Formula & Space group & Method & Plasmonic quality factor −ε$_1$/ε$_2$ at 300 nm & Power reflection coefficient at 300 nm [%] & Daylight transmittance at a film thickness of 10 nm [%] & Variation of reflectance R with polarisation at 300 nm [points] \\
\hline
CaPbSr & P6$_3$/mmc & r2SCAN meta-GGA & 0.48 & 46 & 17 & 6 \\
half-Heusler GeInLi & - & r2SCAN meta-GGA & 0.57 & 65 & 24 & 0 \\